Hf3Si in Pm-3m, (111) surface, 4.9 Å film by GAM → work function φ 4.01 eV
LaY$_{2}$Ni$_{9}$ in R$\bar{3}$m, No. 166 by PBEsol (remark: doubtful: the average over energy may be far from the value at the Fermi level itself, and can even change the other way) → N(E) within ~0.4 eV of E$_{F}$ 0.994 states/eV per atom
Tl2GeF6 in Fm-3m, (110) surface, 12.0 Å film by r2SCAN-L (remark: doubtful: it includes the strain energy of another functional's geometry) → surface energy per unit area 0.14 J/m²
NiPSe$_{3}$ in C2/m, No. 12 by HSE06 (remark: not the ground state) → largest atomic spin magnetic moment 1.460 μB